Calculated properties

Q: What does r²SCAN+rVV10 give for polar orthorhombic (Pca21) HfO2 with Sr on 6.25% of the cation sites and compensating vacancies on 3.12% of the O sites ((111) film at +2% biaxial strain, one quasi-random Hf30Sr2O62 cell, uniform polarization reversal with oxygen crossing the cation planes, through Pbcm) (remark: the polar phase is strongly distorted)?
A: The transition-state cell volume normalized per cation site is 33.83 Å³ and the calculated band-gap energy (at the transition state) is 3.94 eV.

Q: What does hybrid DFT (HSE06) give for aluminum-site gallium adjacent to aluminum-site hafnium in alpha-Al₂O₃ (space group R-3c, No. 167) (in its lowest form at each charge) (remark: not checked against measurements)?
A: The defect relaxation volume in charge state +1 at E_F = E_VBM is 13.3 Å³, the V_rel (q = +1, E_F = CBM) is 21.5 Å³, the biaxial strain coefficient of the formation energy ((001) plane, tensile strain positive) in charge state +1, Fermi energy at the valence-band maximum is -290 meV/% and the strain coefficient of the formation energy for uniaxial stress along [100], tension positive, charge state q = +1, E_F = VBM is -102 meV/%.

Q: What does rev-vdW-DF2 give for CH₃CH(CH₃)NCHCH₃ adsorbed on the (010) surface of NiSi with mixed Ni/Si termination (lattice parameters b < a < c) (remark: this method missed its lab check)?
A: The adsorption energy (negative values indicate binding) is -2.20 eV and the formation energy relative to CH₄(g), NH₃(g) and H₂(g) is 2.32 eV.

Q: What does PBEsol on HSE06 geometries give for an O vacancy (charge 0; 2.6 Å into the amorphous SiO2 from the SiO2/HfO2 interface nearest the channel's lower face; nearest its centre are Si at 1.4 Å, Hf at 2.0 Å and O at 2.6 Å) in a stack of HfO2/SiO2 on Si(001) (remark: atoms' shifts narrowly missed their lab check; one small model of the interface)?
A: The initial-state Si 2p XPS shift produced by the defect at a single atomic site 1.4 Å from its center is -0.65 eV, the initial-state Hf 4f XPS shift produced by the defect at a single atomic site 2.0 Å from its center is 0.32 eV, the defect-induced ΔE_B(O 1s) (initial state, averaged over 2 atoms 2.6 Å from the defect center, lower of 2 distinct values there) is -0.35 eV, the defect-induced initial-state O 1s binding-energy shift for one atom 2.6 Å from the defect center (higher-valued of 2 site types at that distance) is -0.18 eV, the initial-state O 1s core-electron binding energy shift (ΔCEBE) induced by the defect on one atom lying 2.8 Å from its centre, the lower in value of 2 classes at that radius is 0.14 eV and the defect-induced initial-state O 1s binding-energy shift for one atom 2.8 Å from the defect center (higher-valued of 2 site types at that distance) is 0.25 eV.

Task: estimate the r²SCAN+rVV10 result for one H2 molecule in GeO₂ glass (at one cell's bottleneck, in a ring of 9 Ge and 9 O atoms, centred 2.29 Å from the nearest atom of the undisturbed glass, closest contact H to O 2.42 Å, at the transition state) (remark: a learned potential made the glass; the top is approximate, as no saddle converged).
Answer: harmonic vibrational frequency of the guest's highest mode with the glass atoms frozen 4420 cm^-1, 2nd highest harmonic frequency from the guest-only partial Hessian 550 cm^-1, 3rd highest harmonic frequency of the guest (host atoms fixed) 430 cm^-1 and 4th highest harmonic eigenfrequency of the guest with the glass immobilised 300 cm^-1

Q: What does hybrid DFT (HSE06) give for tin-site technetium in tetragonal rutile SnO₂ (charge +2, spin 1/2, about D2h symmetry, nucleus: O with 3 Sn at 2.04 to 2.10 Å, 3.78 Å from the atom with the most spin, mean of 4 alike)?
A: The isotropic hyperfine parameter a for ¹⁷O is -6.53 MHz, the anisotropic ¹⁷O hyperfine coupling constant b (A∥ = a + 2b) is -1.86 MHz, the C_Q(¹⁷O) is 6.89 MHz, the electric field gradient asymmetry parameter is 0.22, the Voronoi atomic spin population ρ is 0.010 electrons and the integrated s spin density inside the atomic PAW sphere is 0.001 electrons.

Task: estimate the r²SCAN on r²SCAN+rVV10 geometries result for an unsupported 6-cation-layer (001) slab cleaved from ferroelectric o-ZrO₂ (Pca21) (polar axis c, 1×2 cell, with 2 × (OH⁻ added on the positive face and H⁺ added on the negative face), doped with 2 Ga for Zr and 1 O vacancy per 53 Å² cell, dopants in the outermost cation layer at the polarization's positive face) (remark: not checked against measurements; includes a lasting rearrangement of the host; sensitive to the arrangement of H).
Answer: dopant-induced shift in the vacuum-level step ΔE_vac (P+ surface minus P− surface) -0.29 eV

Task: estimate the G0W0@ωB97X-D3(BJ)//ωB97X-D3(BJ) result for gaseous GeI2 (name: diiodogermylene) (remark: not checked against measurements).
Answer: binding energy of occupied level 7 counted down from the HOMO, degenerate levels counted once 20.9 eV and binding energy of occupied level 8 counted down from the HOMO, degenerate levels counted once 21.8 eV